First-principles data

hydroxylated β-Ga2O3(010), with 5.8 terminal OH and 5.8 bridging OH per nm², reaction O-GaEt2* + O3 → O-GaEt(CH2CH2-OOOH)* (oxidant's insertion; following O-H* + GaEt3 → O-GaEt2* + C2H6; the grafted Ga is bonded to one O and one OH of the surface), 1.37 nm² cell; r2SCAN+rVV10; C-O distance at the transition state (a bond that the reaction forms): 3.27 Å; H-O distance at the transition state (a bond that the reaction forms): 1.25 Å; C-H distance at the transition state (a bond that the reaction breaks): 1.30 Å; lower bound on the transition state's imaginary frequency: 794 cm-1